According to r2SCAN, a (11-20)-oriented surface of BaSbAs [P3m1, No. 156] (film 12.0 angstroms in thickness) has a D(E) averaged from about 0.2 eV below to about 0.2 eV above E_F of 0.304 states/eV per atom.